First-principles data

crystal & symmetry & case & theory & remark & result \\
\hline
non-crystalline In-Ga oxide of metal composition In:Ga = 1:5 & - & O atom (bonded to 3 Ga at 1.87 to 1.92 Å), quenched sample no. 6, free of defects & HSE06 on r2SCAN geometries & such values missed their lab check; a learned potential made the glass & electric quadrupole coupling constant C_Q of the O-17 nucleus 4.92 MHz \\
zircon-type HfSiO₄ & - & boron on the silicon site next to phosphorus on the silicon site (B(Si)–P(Si)), ground-state structure at each charge state q & r2SCAN & not checked against measurements & relaxation volume in charge state 0 -8.6 Å3; slope of the defect formation energy versus biaxial strain in the (001) plane (tensile positive) for charge state 0 84 meV/%; lowest slope of formation energy vs. tensile strain among defect orientations, uniaxial stress along [100], charge 0 38 meV/%; strain derivative of the defect formation energy for uniaxial stress along [100] (tensile strain positive), charge state 0, maximum over defect orientations 42 meV/% \\
non-crystalline Ga-Zn oxide of metal composition Ga:Zn = 1:1 & - & Zn atom (with a share of the trapped electrons; neighbours O at 1.92, 1.96 and 2.11 Å; nearest metal Ga at 2.42 Å; 2.41 Å from the defect) at interstitial H (charge -1; as a hydroxyl; nearest metals Zn at 2.4 Å, Zn at 2.5 Å, Ga at 2.6 Å, Ga at 2.7 Å and Zn at 2.7 Å) & LAK ΔSCF on r2SCAN geometries & not checked against measurements; a learned potential made the glass; metals trap two of the electrons; includes a lasting rearrangement of the glass; without the cell's charged background, about 0.2 eV higher per unit of positive charge & Zn 2p core-level shift (CLS) from the mean Zn binding energy in the pristine film -0.43 eV \\
m-HfO₂ & - & aluminum on the hafnium site next to lanthanum on the hafnium site (Al(Hf)–La(Hf)), charge -1, spin 1/2, about C1 symmetry, nucleus: Hf with 7 O at 2.02 to 2.32 Å, 2.13 Å from the atom with the most spin & HSE06 & this charge is never the stable one; the isotropic part lacks core polarization & principal component of A(¹⁷⁷Hf) with the smallest absolute value -22.1 MHz; intermediate-magnitude principal value of the ¹⁷⁷Hf hyperfine tensor -23.5 MHz; largest-magnitude principal value of the ¹⁷⁷Hf hyperfine tensor -25.0 MHz \\
wurtzite GaN & - & interstitial tungsten (Wᵢ), charge +1, spin 1/2, about Cs symmetry, nucleus: Ga with 4 N at 1.93 to 1.95 Å, 4.96 Å from the atom with the most spin, mean of 2 alike & PBEsol on HSE06 geometries & the isotropic part lacks core polarization & isotropic hf interaction constant a of ⁶⁹Ga 13.1 MHz; b(⁶⁹Ga) (axial hf term, A∥ = a + 2b) 0.98 MHz \\
the aqueous equilibrium [Ge(H2PO4)2(OH)2(H2O)] + H2O ⇌ [Ge(H2PO4)2(OH)3(H2O)]⁻ + H⁺ & - & ligand, in any protonation state: phosphate & ωB97M-V/SMD//B3LYP-D4 with 12 explicit outer waters & this method missed its lab check; the method's mean absolute error on like measurements is 1.6 log units; a species may have a lower form & negative base-10 logarithm of the acid dissociation constant at 25 °C 0.6; Δ_rG⦵(25 °C) 3.6 kJ mol⁻¹ \\
non-crystalline In-Zn oxide of metal composition In:Zn = 2:1 & - & In atom (bonded to 5 O; 3.69 Å from the defect) at interstitial H (charge -1; as a hydroxyl; nearest metals In at 2.4 Å, In at 2.6 Å, Zn at 2.7 Å, Zn at 2.7 Å and In at 2.8 Å) & r2SCAN & not checked against measurements; a learned potential made the glass; it may ionize in a larger cell; metals trap two of the electrons, and in HSE06 such forms are almost never as stable as charge +1; without the cell's charged background, about 0.2 eV higher per unit of positive charge; with the core hole its sign may differ & initial-state In 1s core-level binding energy shift relative to the In average in the defect-free film -0.10 eV; ΔE_B(In 1s, initial state) with respect to the same site in the defect-free cell -0.01 eV \\
monoclinic ZrO2 & P21/c & Ca on Zr's site next to Ta on Zr's site, charge -1, atom: O with 1 Ta at 1.86 Å, 1 Zr at 2.16 Å and 1 Ca at 2.26 Å, 1.9 Å from the defect & HSE06 ΔSCF on r2SCAN geometries & such values missed their lab check & oxygen 1s core-electron binding energy minus its value at the same site in the defect-free lattice 0.08 eV; O 1s binding energy minus its site-averaged value in the defect-free lattice -0.17 eV \\
beta-Si₃N₄ (0001) (clean surface) & - & surface Si atom (bonded to H and 3 N; 0.2 Å below the adsorbate-free surface's top heavy atom) beside reacted AsH3 (split into AsH (on N and Si), H (on Si) and H (on N)), coverage = 0.67/nm2 & r2SCAN ΔSCF on r2SCAN+rVV10 geometries & its lab check passed, but had no case like this; the surface is metastable, as it has a lower form; other products may be lower & Si 2p3/2 BE (vs. E_vac of the adsorbate-free surface, one-point calibration to experiment) 107.00 eV; Si 2p3/2 binding energy shift relative to the substrate peak 0.19 eV; initial-state component of the Si 2p3/2 binding energy shift with respect to the substrate line 0.04 eV; final-state component of the Si 2p3/2 CLS (referenced to the substrate line) 0.15 eV \\
Co atom inserted into amorphous HfAl₂O₅ & - & charge state 0, averaged over the lowest-energy site in each cell & r2SCAN & this method missed its lab check; a learned potential made the glass & minimum interatomic distance to Co 1.98 Å \\
zinc-blende AlAs & - & carbon on the arsenic site next to interstitial hydrogen (C(As)–Hᵢ), charge -2, C2v symmetry, local vibrational mode: the 6th highest of 14 & r2SCAN & - & harmonic isotopic shift Δν relative to ¹²C on ¹³C labeling of the defect's C atom -16.6 1/cm \\
slab model of the monoclinic Hf₀.₅Zr₀.₅O₂ (001) surface (P21/c, free-standing, 6 cation layers) & - & Hf and Zr on alternating planes, 2×1 lateral cell, bare faces, 2 Y_Hf + 1 V_O in each 53 Å² cell, dopants at the film centre & PBEsol on r2SCAN+rVV10 geometries & not checked against measurements; its sign can depend on which middle layer the dopants took & vacuum-level shift on doping at the face where the level was initially higher minus that at the face where it was initially lower 0.12 eV \\